First-principles data

DD-PBE0 on r2SCAN geometries predicts that interstitial Pt in amorphous HfO2 (mean over cells' lowest sites) (remark: not checked against measurements; a learned potential made the glass) has a transition level above valence band (+4/+2) of 1.61 eV, a transition level above valence band (+2/0) of 2.98 eV and a transition level above valence band (0/-1) of 4.84 eV.